We ran DFT-PBEsol on GaAlAs2 [P3m1] (+3% biaxial strain in the (0001) plane) and found that its conduction-band effective mass is 0.08 m_0.
When Mg3Cd3Zn2O8 [Pmm2] (-3% biaxial strain in the (001) plane) is calculated with DFT-r2SCAN, the conduction-band effective mass is 0.25 m_0.
We ran WC on Sc5InN6 [P-3m1] (remark: doubtful: the gap is so narrow that the bands may be inverted) and found that its conduction-band effective mass is 0.34 m_0.
When CdZnSeTe [Pm] (+2% biaxial strain in the (001) plane, other dimensions held) is calculated with PBEsol+D3, the conduction-band effective mass is 0.06 m_0.
We ran DFT-PBEsol on GeTaNbO6 [P42nm] (remark: doubtful) and found that its conduction-band effective mass is 0.95 m_0.
When orthorhombic YSc3AlInN6 [Pmm2, No. 25] (-0.8% uniaxial strain along [100]) is calculated with DFT-PBEsol, the conduction-band effective mass is 0.35 m_0.
We ran DFT (LDA) on trigonal CsTlTiF6 [P3m1, No. 156] (remark: doubtful) and found that its conduction-band effective mass is 6.83 m_0.
When ZrSi5N8 [Pm] (on the lattice of GeSi5N8) is calculated with GFN1-xTB (tight binding) (remark: doubtful), the conduction-band effective mass is 6.71 m_0.
We ran vdW-DF-cx on RbGaH4 [I-4m2] (+4.5% shear strain between [001] and [110]) and found that its conduction-band effective mass is 0.39 m_0.
We ran vdW-DF-cx on Mg2SnSiN4 [I-4] (-3% biaxial strain in the (001) plane) and found that its conduction-band effective mass is 0.27 m_0.
We ran PBEsol+U on orthorhombic ZrTi3O8 [C222, No. 21] and found that its conduction-band effective mass is 0.73 m_0.
We ran DFT-r2SCAN on orthorhombic RbScHf2O6 [Amm2, No. 38] (remark: doubtful) and found that its conduction-band effective mass is 2.01 m_0.
When trigonal Mg4GeSiO8 [P3m1, No. 156] (+0.8% uniaxial strain along [0001]) is calculated with rev-vdW-DF2, the conduction-band effective mass is 0.40 m_0.
When ZrSn3S8 [R-3m] (+1.5% biaxial strain in the (0001) plane, other dimensions held) is calculated with DFT-PBEsol, the conduction-band effective mass is 0.16 m_0.
When orthorhombic BiPb2NbO6 [Amm2, No. 38] is calculated with DFT-PBEsol, the conduction-band effective mass is 0.54 m_0.
We ran DFT-PBE on tetragonal RuIn3 [P4_2/mnm, No. 136] (+1.5% uniaxial strain along [110]) (remark: doubtful: the gap is so narrow that the bands may be inverted) and found that its conduction-band effective mass is 0.97 m_0.
We ran PBE+U on HfZr2TiO8 [Pm] (+1.2% uniaxial strain along [100]) and found that its conduction-band effective mass is 1.13 m_0.
We ran DFT-r2SCAN on rhombohedral BaSrZr2O6 [R3m, No. 160] and found that its conduction-band effective mass is 0.54 m_0.
We ran DFT-PBE on orthorhombic Li2VNbO6 [Amm2, No. 38] (on the lattice of Li2TaNbO6) (remark: doubtful) and found that its conduction-band effective mass is 6.75 m_0.
We ran DFT-PBE on tetragonal RbCuMnS2 [I-4m2, No. 119] (-4.5% biaxial strain in the (001) plane) and found that its conduction-band effective mass is 1.96 m_0.
We ran DFT-PBE on orthorhombic Cs2Pb2Cl3Br3 [Pmmm, No. 47] and found that its conduction-band effective mass is 0.21 m_0.
We ran DFT-r2SCAN on trigonal ScYN2 [P3m1, No. 156] and found that its conduction-band effective mass is 0.66 m_0.
When cubic Sr2AlSbO6 [Fm-3m, No. 225] (+2.25% uniaxial strain along [110], other dimensions held) is calculated with DFT-PBE, the conduction-band effective mass is 0.26 m_0.
We ran MS2 on rhombohedral RbSn2As3O12 [R-3, No. 148] and found that its conduction-band effective mass is 0.40 m_0.